DFT results

Within hybrid DFT (HSE06), RhCo3Ni (Imm2, no. 44) is found to have a calculated band gap of 0.0 eV.